DFT results

* HCOOH adsorbed on Rh(211) precovered with 1.7 hfac per nm², 1.78 nm² cell, hfac: hexafluoroacetylacetonate: RPBE//rev-vdW-DF2 (remark: the same calculation in rev-vdW-DF2 missed its lab check on clean surfaces; the search may have missed a lower arrangement of the layer; the clean surface's cell may differ in width) change in adsorption energy relative to the clean surface (positive = weaker binding) 0.06 eV
* atomic O adsorbed on Ru(0001) precovered with 1.3 dmbd per nm², 1.59 nm² cell, dmbd: 2,3-dimethylbutadiene: RPBE//rev-vdW-DF2 (remark: the same calculation in rev-vdW-DF2 missed its lab check on clean surfaces; the clean surface's cell may differ in width) change in adsorption energy relative to the clean surface (positive = weaker binding) -0.07 eV
* SiH3SiH2* on acac-precovered NiSi(111) (mixed Ni–Si termination, 1.9 acac ligands/nm²), 1.54 nm² cell, acac: acetylacetonate: rev-vdW-DF2 (remark: this method missed its lab check on clean surfaces; the clean surface's cell may differ in width) change in adsorption energy relative to the clean surface (positive = weaker binding) 0.21 eV
* IrF6 on Ir(111) with 7.8 preadsorbed Si atoms per nm², 1.03 nm² cell: rev-vdW-DF2 (remark: this method missed its lab check on clean surfaces; the surface itself rearranges; an adsorbed state may be short-lived; it may split as it lands; it binds differently on the clean surface) change in adsorption energy relative to the clean surface (positive = weaker binding) -2.16 eV
* H2 adsorbed on ethylbenzene-precovered Mo(110) (1.1 PhEt/nm²), 1.75 nm² cell, PhEt: ethylbenzene: rev-vdW-DF2 (remark: this method missed its lab check on clean surfaces; it may split as it lands; the clean surface's cell may differ in width) change in adsorption energy relative to the clean surface (positive = weaker binding) 0.02 eV
* Cu(acac)2 adsorbed on Al-terminated θ-CuAl2(001) precovered with 1.6 acac per nm², 1.83 nm² cell, acac: acetylacetonate: r2SCAN+rVV10//rev-vdW-DF2 (remark: the same calculation in rev-vdW-DF2 missed its lab check on clean surfaces; the surface itself rearranges; the layer rearranges into a higher form than its reference, and a lower one may exist; it may split as it lands; a bond is so stretched that an adsorbate may be little more than its pieces) change in adsorption energy relative to the clean surface (positive = weaker binding) 0.31 eV
* AlH(CH3) adsorbed on Al-terminated RuAl(100) precovered with 16.7 O per nm², 1.07 nm² cell: r2SCAN+rVV10//rev-vdW-DF2 (remark: the same calculation in rev-vdW-DF2 missed its lab check on clean surfaces; the surface itself rearranges; the layer rearranges into a lower form than its reference; an adsorbed state may be short-lived; it binds differently on the clean surface) change in adsorption energy relative to the clean surface (positive = weaker binding) -3.06 eV
* SiH3SiH2 on Si-terminated CoSi2(111) with 3.6 preadsorbed CO per nm², 1.12 nm² cell: r2SCAN+rVV10//rev-vdW-DF2 (remark: the same calculation in rev-vdW-DF2 missed its lab check on clean surfaces; a bond is so stretched that an adsorbate may be little more than its pieces) change in adsorption energy relative to the clean surface (positive = weaker binding) 0.95 eV
* adsorbed SiH4 on the Si-terminated (111) surface of C54-phase TiSi2 at a preadsorbed Si coverage of 8.8 atoms nm⁻², 1.36 nm² cell: r2SCAN+rVV10//rev-vdW-DF2 (remark: the same calculation in rev-vdW-DF2 missed its lab check on clean surfaces; a pose with a barely broken bond is lower; an adsorbed state may be short-lived) change in adsorption energy relative to the clean surface (positive = weaker binding) -0.02 eV